Computed values

## Y<sub>3</sub>CTe(110) surface in Cmcm, slab thickness = 14.6 Å
r²SCAN+SOC results
calculated band gap: 0.00 eV

## PtSnS(100) surface in Pca2<sub>1</sub>, slab thickness = 15.3 Å
HSE06 results
calculated band gap: 0.46 eV

## Ca<sub>2</sub>LaN<sub>2</sub>(11-20) surface in R-3m, slab thickness = 3.7 Å
HSE06 results
calculated band gap: 0.00 eV

## W2S3Te in Cm, sheet, 1 layer
HSE06+D3(BJ) results
calculated band gap: 2.08 eV

## NbWS2Te2 in Cm, sheet, 2 layers
HSE06+D3(BJ) results
calculated band gap: 0.00 eV

## BaSrCdAs2 in Cmc21, (100) surface, 6.7 Å film
HSEsol results
calculated band gap: 0.96 eV

## ZrTiNbN<sub>3</sub>(110) surface in I4mm, slab thickness = 6.6 Å
WC results
calculated band gap: 0.00 eV

## Ti2RhSi2 in P4/mbm, (100) surface, 9.1 Å film
PBEsol results
calculated band gap: 0.00 eV